Calculations on the initial uptake of MoCl5 after the inhibitor methanesulfonic acid (100 Pa; a full layer wherever it stays) on bare W(110) surface versus an amorphous Si3N4 surface with 4.3 NH2 per nm² and 4.3 NH per nm² (precursor partial pressure 10 Pa) with transition-state theory on r2SCAN+rVV10 (no better than guessing on published processes) (remark: this method missed its lab check on sticking probabilities; first steps on ideal surfaces, not a film's selectivity; one patch of a glass that a learned potential made; the slab has a lower form; this approach missed its lab check on selectivity; uptake on Si3N4 is rough) yield a log10 of the uptake rate on W(110) over that on Si3N4 (250 °C) of 18.9.